Simulation summary

PET-OMat-S (machine-learned potential) gives the Zr₃N₂(0001) surface (R3̄c, rhombohedral) (5.2 Å thin film) a specific surface energy of 2.15 J/m2.
WC predicts that the Pd₅Cu₂(100) surface (C2/m, monoclinic) (10.9 Å thin film) (remark: doubtful: it includes the strain energy of another functional's geometry) has a specific surface energy of 1.84 J/m2.
PW91 gives the O_{As} defect (site 1 of 2) in Ga₂NAs (P3m1, trigonal) (1 out of 8) a computed gap between the highest occupied and lowest unoccupied levels of 0.000 eV.
PBEsol+D3(BJ) gives a neutral Ge vacancy (site 10 of 10) in SnGe10Si (Pm) (24-atom cell) an average DOS within approximately ±0.4 eV of the Fermi level of 0.221 states/eV per atom.
GGA-PBE gives the full-Heusler NbFe₂Al(110) surface (Fm3̄m, cubic) (10.5 Å thin film) (remark: doubtful) a specific surface energy of 2.65 J/m2.
r2SCAN+rVV10 predicts that the TiNiSi₂(100) surface (Pmn2₁, orthorhombic) (7.6 Å thin film) has a vacuum work function of 4.41 eV.
PBE+D3 predicts that a 2D sheet of BiSbI₆ (R3, rhombohedral) (layer count 2) has an ionization potential (IP) of 6.14 eV.
MACE-MPA-0 (machine-learned potential) predicts that AlGaN2 (Pmc21) has an average volume per atom of 11.2 Å³ per atom.